Calculations on ordered Sn0.5Si0.25Ge0.25 (space group No. 186) with r2SCAN yield an energy of mixing from SnGe and SnSi in the P63/mmc structure of 4.791 meV/atom.

Calculations on Sn4Si3Ge (space group P3m1) with AM05 (remark: doubtful: it includes the strain energy of another functional's geometry) yield an energy of mixing from SnGe and SnSi in the P63/mmc structure of 3.868 meV/atom.